Within PBE, Al5Sb4As in I-4 is found to have a hole effective mass (harmonic mean over directions) of 0.175 m0.

CoNi3Si8 in C2/m was studied in PBE, where its density of states within about 0.4 eV of the Fermi energy equals 0.220 states/eV per atom.

SrGeN2 in P4/nmm was studied in PBE, where its cell volume per atom equals 14.4 Å³ per atom.

Within r2SCAN, MgZnO2 in P-3m1 is found to have a ΔHf of -2.25 eV per atom.